Computed values

InGa7PSb7 (Cm), neutral Sb vacancy (site 3 of 7), 32-atom cell; DFT-HSE06; calculated gap between filled and empty levels 0.000 eV
rock-salt SnSe (Fm-3m), Te substituting for Sn, 1 in 16; DFT (LDA); calculated gap between filled and empty levels 0.000 eV
monoclinic ZnSnAsSb (Cc, no. 9), indium dopant on a tin site, 1 out of 8; DFT-PBEsol; calculated gap between filled and empty levels 0.000 eV
rhombohedral ordered Sb<sub>2</sub>S<sub>0.5</sub>Se<sub>0.5</sub>Te<sub>2</sub> (R3m, no. 160); optB86b-vdW; calculated gap between filled and empty levels 0.169 eV
In5Ga2PSb6 (Cm), neutral Ga vacancy (site 1 of 2), 42-atom cell; DFT-HSE06; calculated gap between filled and empty levels 0.000 eV
hexagonal ordered SnW<sub>0.5</sub>Mo<sub>0.5</sub>S<sub>4</sub> (P-6m2, no. 187), chlorine dopant on a sulfur site (site 2 of 4), 3.12% Cl doping; rVV10; calculated gap between filled and empty levels 0.000 eV
cubic NaHgPbSb (F-43m, no. 216); DFT-HSE06; calculated gap between filled and empty levels 0.067 eV
monoclinic ordered In<sub>0.75</sub>Al<sub>0.25</sub>As<sub>0.5</sub>Sb<sub>0.5</sub> (Cm, no. 8); optPBE-vdW; calculated gap between filled and empty levels 0.118 eV
rhombohedral CaSb<sub>15</sub>Te<sub>12</sub> (R3m, no. 160); DFT-HSE06; calculated gap between filled and empty levels 0.000 eV
trigonal Sn<sub>4</sub>PtS<sub>2</sub>Se<sub>8</sub> (P3m1, no. 156), neutral vacant selenium site (site 7 of 8), 45-atom supercell; rVV10; calculated gap between filled and empty levels 0.000 eV
trigonal Cd<sub>2</sub>ZnS<sub>2</sub>Te (P3m1, no. 156), indium dopant on a cadmium site (site 4 of 4), 6.25% In doping; DFT-HSE06; calculated gap between filled and empty levels 0.000 eV
monoclinic ordered Sn<sub>0.125</sub>Ge<sub>0.75</sub>Si<sub>0.125</sub> (Pm, no. 6), arsenic dopant on a tin site, 1 out of 4; DFT-PBEsol; calculated gap between filled and empty levels 0.000 eV